Computed values

Calculations on neutral antisite phosphorus on the niobium sublattice (site 2 of 5) in Ta3Nb5P8 (#8) (vs. pure elements, 32 atoms/cell) with r2SCAN meta-GGA yield a defect formation enthalpy ΔHf of 4.75 eV.
Calculations on a neutral vacant tellurium site in MgCd3Te4 (#121) (vs. pure elements, 32 atoms/cell) with r2SCAN meta-GGA yield a defect formation enthalpy ΔHf of 3.15 eV.